When SnPbGeSiO8 [Pmmm] is calculated with DFT (PBEsol) (remark: doubtful: the cell and its end members may not have kept one structure), the Sn₂GeSiO₈–Pb₂GeSiO₈ mixing energy (Pmmm endmembers as reference) is -6.451 meV atom⁻¹.